compound & symmetry & case & functional & theoretical electronic band gap [eV] \\
\hline
FrCdI2Cl & P4/mmm & - & HSE06 & 1.12 \\
Mg3IrAu2 & P4/mmm & - & r2SCAN+D3(BJ)-ATM & 0.00 \\
YScAsTe & R3m & - & HISS & 0.00 \\
RbNaMg2Bi2 & P4mm & - & B1WC & 0.86 \\
V3MoN4 & P-6m2 & - & HISS+SOC & 0.00 \\
SrMgAgSn2 & I-4m2 & uniaxial strain ∥ [001]: +3%, transverse dimensions constant & HSE06 & 0.00 \\
Ba2RuRhGe2 & P-4m2 & - & HSE06 & 0.00 \\
TeSe2 & R-3m & - & TASK & 0.59 \\